DFT results

formula, space group, system, method, substitution energy [eV]
Y5Ir3, P63/mcm, "Au substituting for Ir, 1 in 12", HSE06, 0.35